First-principles data

HSE06 ΔSCF on r2SCAN geometries run on baddeleyite (ZrO₂), N dopant on an O site paired with a Cl dopant on an O site, charge 0, on the O site with 3 Zr at 2.05 to 2.16 Å and the O site with 4 Zr at 2.15 to 2.27 Å, atom: Zr with 5 O at 2.05 to 2.21 Å, 1 N at 2.12 Å and 1 Cl at 2.44 Å, 2.1 Å from the defect (remark: such values missed their lab check, which had only other elements) finished: Zr 3d binding energy shift with respect to the pristine bulk = -0.47 eV